crystal & symmetry & functional & remark & result \\
\hline
CaHfTa2O8 & P2 & PBE & doubtful & conduction-band effective mass 2.25 mₑ \\
NbMoS3Se & P3m1 & r2SCAN+rVV10 & - & average DOS within approximately ±0.2 eV of the Fermi level 0.449 states/eV per atom \\